Computed values

(1-ethyl-1,4-cyclohexadiene)(ethylbenzene)ruthenium adsorbed on a full inhibitor layer of aniline (bound by aniline → C6H6N* + ½ H2; 5.4 per nm²), less one molecule per cell, on Cu (111), bare (at a gas pressure of 10 Pa, in a 1.48 nm² simulation cell) was studied in transition-state theory on r2SCAN+rVV10 (remark: not checked against measurements; with estimated vibrations), where its log10 θ$_{mol}$,eq (fractional, non-reactive) at 250 °C equals -9.3.
Within HSE06-D3(BJ)//r2SCAN+rVV10, the reaction Ru(cymene)(chd·H)* + H2 → RuH(cymene)* + chd·H2 on non-crystalline HfO$_{2}$ (OH coverage 6.7 nm⁻²) carrying the adduct of O-H* + Ru(cymene)(chd) → O-Ru(cymene)(chd·H)* (in-plane cell area 1.19 nm²) (remark: not checked against measurements; a lower path may exist; an unconfirmed saddle; one patch of a glass that a learned potential made) is found to have an activation barrier relative to the adsorbed state of 1.29 eV and a ΔE$_{TS}$ (vs. separated reactants) of 1.14 eV.
Within optB88-vdW//r2SCAN+rVV10, the reaction C3H9Si* + H2O → C3H10OSi + H* at a full inhibitor layer of (dimethylamino)trimethylsilane (bound by SiMe3(NMe2) + H* → SiC3H9* + C2H7N; 2.8 per nm²) on wurtzite CoO(0001) with 5.7 bridging OH per nm² (a model of cobalt's native oxide) (1.40 nm² cell) (remark: r2SCAN+rVV10 missed its lab check on layers' densities and losses; a higher saddle may lie on the way; a lower path may exist; includes a rearrangement of the surface; the saddle covers only part of the step; this method nearly closes the oxide's gap) is found to have an activation barrier relative to the adsorbed state of 1.27 eV.
Within transition-state theory on optB88-vdW//r2SCAN+rVV10, the reaction HfCp(NMe2)3 → C11H22HfN3* + H* (by C-H scission; HfCp(NMe2)3 = (cyclopentadienyl)tris(dimethylamido)hafnium) at a full inhibitor layer of octylphosphonic acid (bound by OctPO3H2 → PC8H18O3* + ½ H2; 5.7 per nm²), less one molecule per cell, on bare Ru(0001) (1.57 nm² cell, gas at 10 Pa) (remark: not checked against measurements; from a constrained structure, not a true saddle; the final products' energy is unknown; the inhibitors move aside, over an unknown barrier; the reference layer relaxed to a lower form; with estimated vibrations) is found to have a common logarithm of the net per-site reaction rate in s⁻¹ at 150 °C, competition from other reactions ignored of -80.4, a common logarithm of the net per-site reaction rate in s⁻¹ at 250 °C, competition from other reactions ignored of -66.4 and a common logarithm of the net per-site reaction rate in s⁻¹ at 350 °C, competition from other reactions ignored of -56.8.
The reaction [C9H17N2]* + Ru(tmm)(CO)3 → [C9H17N2]Ru(tmm)(CO)2* + CO (Ru(tmm)(CO)3 = tricarbonyl(trimethylenemethane)ruthenium) at a full inhibitor layer of 1,3-diisopropylimidazol-2-ylidene (bound by IiPr + H* → C9H17N2*; 0.7 per nm²) on SiOCH model surface of methylated a-SiO$_{2}$ (2.8 Si-CH$_{3}$/nm², 1.4 OH/nm²) (at a gas pressure of 10 Pa, in a 1.45 nm² simulation cell) was studied in transition-state theory on ωB97M-V//r2SCAN+rVV10 (remark: not checked against measurements; a higher saddle may lie on the way; a product has no bond to the surface, and might desorb; an upper limit; assumes that the by-product leaves freely; from a constrained structure, not a true saddle; one patch of a glass that a learned potential made; the final products' energy is unknown; the slab may have a lower form; with estimated vibrations), where its common logarithm of the net per-site reaction rate in s⁻¹ at 150 °C, competition from other reactions ignored equals -23.8, its common logarithm of the net per-site reaction rate in s⁻¹ at 250 °C, competition from other reactions ignored equals -19.4 and its common logarithm of the net per-site reaction rate in s⁻¹ at 350 °C, competition from other reactions ignored equals -16.3.
Within transition-state theory on optB88-vdW//r2SCAN+rVV10 (no better than guessing on published processes), the initial uptake of triisobutylaluminium with no inhibitor on bare W(110) versus amorphous Si3N4 with 4.3 NH2 and 4.3 NH per nm² (precursor at 10 Pa) (remark: r2SCAN+rVV10 missed its lab check on sticking probabilities; first steps on ideal surfaces, not a film's selectivity; one patch of a glass that a learned potential made; the limits are for a further step that takes 1 s or no time; the slab has a lower form; this approach missed its lab check on selectivity; uptake on Si3N4 is rough; uptake on W(110) may be too high) is found to have a lower limit of log_10[R$_{uptake}$(W(110))/R$_{uptake}$(Si$_{3}$N$_{4}$)] at 350 °C of 0.0 and an upper bound on log10 of the uptake-rate ratio, W(110) to Si$_{3}$N$_{4}$, at 350 °C of 2.2.
Within transition-state theory on rev-vdW-DF2//r2SCAN+rVV10, the reaction MoF6 → MoF5(Cl)* + F* (in which the surface's Si-Cl bond parts, with what it took from the surface in brackets) on β-Si$_{3}$N$_{4}$(0001) with Cl and NH coverages of 6.0 and 6.0 nm⁻² (at a gas pressure of 10 Pa, in a 1.50 nm² simulation cell) (remark: this method missed its lab check on sticking probabilities; a product has no bond to the surface, and might desorb) is found to have a log10 of the backward rate constant (s⁻¹) at 250 °C of -9.7.
The reaction HfCl4 → HfCl3* + Cl* at a full inhibitor layer of FC6H4NH2 (bound by FC6H4NH2 → C6H5NF* + ½ H2; 2.7 per nm²), less one molecule per cell, on W (110), bare (in-plane cell area 1.48 nm²) was studied in r2SCAN+rVV10 (remark: not checked against measurements), where its energy of the adsorbed products relative to the separated reactants equals -3.26 eV.